Calculated properties

Formula & Symmetry & Case & Theory & Remark & Substitution energy [eV] \\
\hline
CdMgSSe & P4/mmm & Ga$_\text{Mg}$, 1 in 8 & DFT-HSE06 & doubtful: this method may have relaxed the cell to another structure than the given one & 2.48 \\
MgZr4Cu & P4/mmm & Al substituting for Mg, 1 in 4 & DFT-PBEsol & - & -0.60 \\